Simulation summary

rev-vdW-DF2 gives Sn_6 adsorbed on TMS-functionalized α-cristobalite SiO2(101) (2.4 O-TMS and 2.4 OH groups per nm²) (unreacted with the surface) (remark: the same calculation in r2SCAN+rVV10 missed its lab check; may include a change of the surface itself; the flat form isn't level) an energy of the heaped or upright form less the flat-lying form of -1.45 eV.
rev-vdW-DF2 predicts that a 6-atom W cluster on bare rutile TiO2(110) (unreacted with the surface) (remark: the same calculation in r2SCAN+rVV10 missed its lab check; depends on the slab's thickness; the flat form isn't level) has an energy of the heaped or upright form less the flat-lying form of -2.28 eV.
rev-vdW-DF2 gives a 3-atom Mn cluster on bare β-Si3N4(0001) (unreacted with the surface) (remark: the same calculation in r2SCAN+rVV10 missed its lab check; an atom lies within the surface; the surface is metastable, as it has a lower form) an energy of the heaped or upright form less the flat-lying form of 1.26 eV.
r2SCAN+rVV10 gives Pd_6/Si(100)-p(2×2), clean, asymmetric dimers (unreacted with the surface) (remark: this method missed its lab check; an atom lies within the surface; a larger cell may hold a lower, longer shape; rests on an intact structure that is metastable against reacting with the surface; the flat form isn't level) an energy of the heaped or upright form less the flat-lying form of 0.49 eV.